Calculated properties

low-density non-crystalline InGaZnO4 (mass density 5.24 g/cm³), O atom (bonded to 1 In, 1 Ga and 1 Zn; 3.79 Å from the defect) at interstitial H (charge +1; as a hydroxyl; nearest metals Ga at 2.4 Å, Zn at 2.5 Å, Ga at 2.7 Å, Ga at 3.4 Å and Zn at 3.5 Å)
functional: DFT (r2SCAN)
remark: such values missed their lab check; a learned potential made the glass
¹⁷O quadrupolar coupling constant C_Q: 5.74 MHz
quadrupolar asymmetry: 0.65